Simulation summary

- Cr2LaSiGeC (space group P4mm): HSE (remark: doubtful: it includes the strain energy of another functional's geometry) alloy formation enthalpy from the P4/mmm parent compounds LaCr2Si2C and LaCr2Ge2C 3.541 meV per atom